crystal; theory; remark; electronic reaction energy [eV]; reaction free energy with each gas at 1 bar (200 °C) [eV]; reaction free energy with each gas at 1 bar (300 °C) [eV]; reaction free energy with each gas at 1 bar (400 °C) [eV]
reaction 12 TiAl(s) + Al(CH3)2Cl(g) → 13/2 TiAl2(s) + 1/2 TiCl2(s) + 3 TiH2(s) + 2 TiC(s); optB88-vdW//rev-vdW-DF2; this method missed its lab check, putting depositions too far uphill; -6.91; -5.54; -5.19; -4.84